| crystal | space group | case | functional | remark | result |
|---|---|---|---|---|---|
| ruthenium vanadium oxide Ru2VO6 | P4_2/mnm | - | PET-OMat-S (machine-learned potential) | doubtful: it relaxed to a cell whose proportions differ from the given one's by over 8% | elastic constant C44 111.3 GPa; Poisson's ratio (Hill average) 0.300; longitudinal speed of sound in a polycrystal 7.594 km/s; transverse speed of sound in a polycrystal 4.059 km/s; elastic Debye temperature 614.3 K |
| As4GeSnTe8 | C2/m | - | r2SCAN+rVV10 | - | lattice constant a 27.03 Å; lattice constant b 4.132 Å; lattice constant c 7.176 Å; density 6.289 g/cm³; mean distance to the nearest neighbour 2.893 Å; β of the conventional cell 95.27 ° |
| Co4Sn | R-3m | - | HSE06 | doubtful | formation energy 0.19 eV per atom |
| C2GeSi3 | Cm | +0.75% isotropic strain within the (001) plane | PBEsol | - | lattice constant a 17.51 Å; lattice constant b 3.257 Å; lattice constant c 5.888 Å; density 3.773 g/cm³; mean distance to the nearest neighbour 1.977 Å; shortest distance from C to its first shell of neighbours 1.882 Å |